Simulation summary

HfZrTiTe3S3 in P1 by optB86b-vdW → near-Fermi-level density of states (DOS, window half-width ≈ 0.4 eV) 0.308 states/eV per atom
ordered Mg₀.₈Zn₀.₂O in I4/mmm, tetragonal, ε_biax = +2.4% in the (001) plane by PET-OMat-S+D3(BJ) (machine-learned potential) → mean κ_lat (T = 300 K) 13.16 W m⁻¹ K⁻¹, lattice contribution to the thermal conductivity normal to the c axis at room temperature 14.02 W m⁻¹ K⁻¹, isotopically pure lattice thermal conductivity κ_pure at room temperature, averaged over x, y and z 13.52 W m⁻¹ K⁻¹
Au₄PdYb in F-43m, cubic by DFT (PBEsol) → incompressibility 136 GPa
ordered Ge₀.₂₅Si₀.₇₅ in Cmcm, orthorhombic, ε_biax = -2.25% in the (001) plane by evGW@r²SCAN → calculated E_gap 0.74 eV
AlTlLi₂Se₂S₂ in C2, monoclinic by r2SCAN meta-GGA → harmonic mean of the directional hole effective masses 1.350 m_e
Ga₃CdCa in I-4m2, tetragonal by HSE12 → lowest optical phonon frequency at Γ (imaginary shown as negative) 63.30 1/cm
ZnSiN2 in R3m by rev-vdW-DF2 → V/N 10.6 A^3/atom
La₂ZnN₂ in I4/mmm, tetragonal by HSE06 hybrid DFT → calculated E_gap 0.00 eV
K₂CsBr₃ in I4/mmm, tetragonal by DFT (PBEsol) → V/N 39.6 A^3/atom
Zn₂CaSi₂ in P6₃/mmc, hexagonal by DFT (PBEsol) → lowest optical phonon frequency at Γ (imaginary shown as negative) -55.94 1/cm
KCl, fixed TlCl cell by DFT (PBEsol) → harmonic mean of the directional hole effective masses 1.668 m_e
Zr₂SiPTe₂ in P-4m2, tetragonal by rev-vdW-DF2 → C33 48.23 GPa, C44 21.64 GPa, Poisson's ratio (Voigt–Reuss–Hill average) 0.219
AlNiRuTa in F-43m, cubic by r2SCAN meta-GGA → lowest optical phonon frequency at Γ (imaginary shown as negative) 149.9 1/cm
Nb₃Ti in Fm-3m, cubic, fixed TiW₃ cell by DFT-LDA → near-Fermi-level density of states (DOS, window half-width ≈ 0.2 eV) 1.579 states/eV per atom, average electron speed at the Fermi level 4.575 10⁵ m/s
Mo₂WO₈ in P-3m1, trigonal, ε_biax = -3% in the (0001) plane by vdW-DF-cx → near-Fermi-level density of states (DOS, window half-width ≈ 0.4 eV) 0.260 states/eV per atom, E_strained − E_unstrained 9.344 meV/atom, average in-plane stress (tensile positive) -3.511 GPa
Cd₂CaSb₂ in C2/m, monoclinic by HSE06@PBE → calculated E_gap 0.71 eV